Calculated properties

hcp Ru (space group P63/mmc, #194)
functional: DFT (PBE)
electronic DOS in a window of about ±0.2 eV centered on the Fermi energy: 0.806 states/eV per atom
average v_F: 6.791 10⁵ m/s

HgGa2 (space group Fm-3m)
functional: DFT (PBE)
electronic DOS in a window of about ±0.2 eV centered on the Fermi energy: 0.372 states/eV per atom
Voigt–Reuss–Hill shear modulus: 2.35 GPa
isotropic Young's modulus in the Voigt–Reuss–Hill (VRH) scheme: 6.91 GPa
elastic stiffness constant C11: 40.80 GPa
elastic stiffness constant C12: 38.43 GPa
elastic stiffness constant C44: 3.71 GPa